First-principles data

According to DFT-PBEsol, Na2AlThHO4 [I4/mcm, #140] has a shear modulus of 51 GPa and a Young's modulus of 129 GPa.
According to DFT-r2SCAN, ThMgAsN [R-3m] has a shear modulus of 56 GPa and a Young's modulus of 139 GPa.
At the r2SCAN+rVV10 level, Ca2MgCdAs2Te [R3m, #160] shows a shear modulus of 35 GPa and a Young's modulus of 85 GPa.
At the DFT-r2SCAN level, Ba3PO2N2F [C2/c] shows a shear modulus of 36 GPa and a Young's modulus of 92 GPa.
At the DFT-PBEsol level, Ta2IrC2 [I4/mmm, #139] shows a shear modulus of 154 GPa and a Young's modulus of 397 GPa.
According to r2SCAN+rVV10, BaBiSbTe [R3m] has a shear modulus of 23 GPa and a Young's modulus of 57 GPa.
According to DFT-r2SCAN, Zr3CoSi3 [C2/m, #12] has a shear modulus of 103 GPa and a Young's modulus of 253 GPa.
According to r2SCAN+U, sarcopside-type Ni3(PO4)2 has a shear modulus of 63 GPa and a Young's modulus of 160 GPa.
At the r2SCAN+rVV10 level, sulvanite Cu3NbTe4 [P-43m] shows a shear modulus of 25 GPa and a Young's modulus of 62 GPa.
According to DFT-r2SCAN, MgAlBO4 [P1] has a shear modulus of 122 GPa and a Young's modulus of 300 GPa.
At the DFT-r2SCAN level, SrCa2GeS4 [P31] shows a shear modulus of 29 GPa and a Young's modulus of 73 GPa.
At the DFT-r2SCAN level, Ba2Ac3As2S3 [I4/mmm, #139] shows a shear modulus of 34 GPa and a Young's modulus of 85 GPa.